RbYS₂ (space group R3̄m, rhombohedral), small electron polaron | r2SCAN+rVV10 (remark: no self-trapped carrier was found) | trapping energy: 0.00 eV
MnOF₂ (1 1 1̄) (space group P2₁/c, monoclinic), top layer F, then F and MnF | r²SCAN | moment within spheres of topmost atoms (Mn): 3.76 μB | moment within spheres of topmost atoms (O): 0.35 μB
MnOs₂F₁₂ (space group P1̄, triclinic) | r2SCAN+U+rVV10 | energy above hull: 0.0 meV/atom | density: 5.57 g/cm³ | formation energy with spin-orbit coupling: -2.191 eV/atom
distorted antiperovskite Ca₃AsN (0 0 1), top layer 2 Ca, then Ca | r²SCAN | empty surface states below conduction bottom: 0.56 eV | tensile surface stress averaged over directions: 0.7 N/m